Calculated properties

We ran HSE on Li<sub>7</sub>O<sub>6</sub>Ta (R3) (under uniaxial strain of -2.4% in the [0001] direction) and found that its computed lowest direct bandgap is 6.342 eV.